Simulation summary

IrNaS2(10-10) surface (P-3m1), t_film = 9.4 Å / HSEsol / theoretical lowest direct band-gap energy E_dir 0.820 eV
ScFrSe2 (P63/mmc) / N12-SX / theoretical lowest direct band-gap energy E_dir 2.618 eV
HfTeH2(11-20) surface (R3m), t_film = 7.1 Å / HSE06 / theoretical lowest direct band-gap energy E_dir 1.782 eV
B4PAsSb2(11-20) surface (R3m), t_film = 7.0 Å / PBEsol / theoretical lowest direct band-gap energy E_dir 0.572 eV
Al2BAs3(0 1 0) surface (Imm2), t_film = 11.4 Å / HSE12 / theoretical lowest direct band-gap energy E_dir 1.793 eV
ordered HfS1.5Se0.5 (P21/m), two-dimensional crystal, N = 3 layers / HSE06+D3 / theoretical lowest direct band-gap energy E_dir 1.677 eV
ordered In0.2Al0.8P0.2Sb0.8(1 0 0) surface (I-4), t_film = 19.2 Å / HSE06 / theoretical lowest direct band-gap energy E_dir 1.262 eV
Al2In2NP3(11-20) surface (P3m1), t_film = 3.8 Å / r2SCAN+D4 / theoretical lowest direct band-gap energy E_dir 2.398 eV
Zn3BeSe4 (I-42m) / PBEsol / theoretical lowest direct band-gap energy E_dir 1.830 eV
Cu2MgSiSSe3(0 1 0) surface (Cm), t_film = 4.0 Å / PBEsol / theoretical lowest direct band-gap energy E_dir 2.256 eV
Ge5Si(1 0 0) surface (C2/m), H-passivated thin film, t = 11.9 Å / GLLB-SC / theoretical lowest direct band-gap energy E_dir 1.315 eV
CdSnS2 (P63mc), (11-20) surface, 9.9 Å film / HSE06 / theoretical lowest direct band-gap energy E_dir 2.156 eV